Calculated properties

a single Ru adatom on Cu(111) with 0.25 ML Bi substituted into the top layer was studied in r²SCAN+rVV10 in VASP (remark: not checked against measurements; the adatom is metastable, as it's lower once it enters or rearranges the surface; functionals disagree on its spin; the added element's arrangement is assumed), where its activation energy for adatom hopping along the easiest direction equals 0.593 eV.